Computed values

Within DFT-r2SCAN, Ti2C (space group R-3m) (no spin) is found to have a mass per unit volume of 4.52 g/cm³, an atomisation energy per atom of 6.38 eV per atom and a N(E_F) of 0.675 per eV per atom.
Within strained cells' levels (r2SCAN, without spin-orbit coupling), CaPdP₂O₇ (space group Imma) is found to have an electron deformation potential of 3.2 eV.
Within DFT-r2SCAN, KNb₂S₄ (space group Imm2) (wavelength: 1240, thickness: 10) is found to have a smallest principal plasma frequency ħω_p of 0.17 eV, an ω_p,mid/ω_p,max (principal values) of 0.97, an energy width ΔE of the transparent range above the lowest plasmon resonance of 1.23 eV, a power reflection coefficient at 1240 nm of 9 %, a −ε_1/ε_2 at 1240 nm of 0.00 and a CIELAB lightness of 61.
Within r2SCAN+rVV10, Y₄Te₂SeS₄ (space group C2/m) is found to have a r2SCAN phonon thermal conductivity in the a direction at room temperature from Boltzmann transport theory of 3.13 W m-1 K-1, a κ_L along b at room temperature (r2SCAN, phonon BTE) of 2.68 W m-1 K-1, a lattice thermal conductivity κ_L in the c direction at room temperature from the phonon BTE with the r2SCAN functional of 3.17 W m-1 K-1, a phonon mean free path at 50% cumulative lattice thermal conductivity at room temperature (BTE, r2SCAN) of 24.5 nm, an average lattice thermal conductivity κ_L at room temperature without isotope scattering (Boltzmann transport equation, r2SCAN) of 3.02 W m-1 K-1 and a 4-phonon to total scattering rate ratio for heat-carrying modes (phonon BTE, r2SCAN, 300 K) of 12.2 %.
NiSb2O4 (space group P42/mbc) was studied in DFT-HSE06 (remark: without scattering by spins), where its κ_ph(300 K) along a from HSE06 Boltzmann transport calculations equals 2.59 W m-1 K-1, its lattice thermal conductivity along the b axis at room temperature from the Boltzmann transport equation with HSE06 equals 2.59 W m-1 K-1, its κ_L along c at room temperature (HSE06, phonon BTE) equals 4.13 W m-1 K-1, its isotopically pure mean κ_L at room temperature (HSE06, BTE) equals 3.13 W m-1 K-1 and its phonon thermal conductivity in the direction of highest conductivity at room temperature from HSE06 Boltzmann transport calculations equals 4.13 W m-1 K-1.
Within r2SCAN+rVV10, BiSn4Te3 (space group I4/mmm) is found to have a net magnetic moment μ of 0.00 Bohr magnetons per atom.
Within DFT-r2SCAN, the MgPd₅Te (113) surface (space group P4/mmm) is found to have a surface energy of 1.19 J m⁻².
Within DFT-r2SCAN, Y₄GeTe₃ (space group Pm-3m) is found to have a net magnetic moment μ of 0.00 Bohr magnetons per atom.
LiTiPt₂ (space group I4/mmm) was studied in DFT-r2SCAN, where its mass per unit volume equals 13.03 g/cm³, its decomposition energy (negative if stable) equals -40 meV/atom, its atomisation energy per atom equals 5.33 eV per atom and its N(E_F) equals 0.35 per eV per atom.
chalcopyrite copper gallium telluride was studied in HSE06 with spin-orbit coupling where it matters, at 300 K, where its conduction-band DOS effective mass from HSE06 equals 0.13 m₀.
Within Meep, on r2SCAN, Ni6Si2B (space group P-62m) (gap: HSE06) is found to have a two-pitch best-focus delta of the mask of 5.7 nm and a contrast for dense lines and spaces on the mask of 96.4 %.
Sc₃Si₅ (space group P-62m) was studied in isotropic Eliashberg theory in r2SCAN, where its T_c (isotropic Migdal–Eliashberg) equals 2.0 K.
AgHg₂InSe₄ (space group I-42m) (temperature: 300) was studied in DFT-HSE06 (remark: k-mesh untested), where its phonon thermal conductivity in the direction of highest conductivity at room temperature from HSE06 Boltzmann transport calculations equals 0.87 W m-1 K-1, its isotopically pure mean κ_L at room temperature (HSE06, BTE) equals 0.85 W m-1 K-1, its κ_ph(300 K) along a from HSE06 Boltzmann transport calculations equals 0.87 W m-1 K-1, its lattice thermal conductivity along the b axis at room temperature from the Boltzmann transport equation with HSE06 equals 0.87 W m-1 K-1 and its κ_L along c at room temperature (HSE06, phonon BTE) equals 0.80 W m-1 K-1.
Within anisotropic Eliashberg theory in r2SCAN, Sc₂TiN₃ (space group C2/m) (spin-orbit: if heavy) is found to have an anisotropic Migdal–Eliashberg critical temperature T_c (r²SCAN, SOC-corrected where applicable) of 0.3 K.
Sc₂SiSe (space group I4₁/amd) was studied in DFT-r2SCAN, where its net magnetic moment μ equals 0.00 Bohr magnetons per atom.
Within r2SCAN+U, CaPrCrO4 (space group Cmc21) is found to have a mass per unit volume of 5.58 g/cm³ and a decomposition energy (negative if stable) of 42 meV/atom.